First-principles data

[HSE] Nb8Fe (010) (Fmmm), slab thickness = 14.5 Å (remark: doubtful: it includes the strain energy of another functional's geometry): γ_surf = 2.42 J/m^2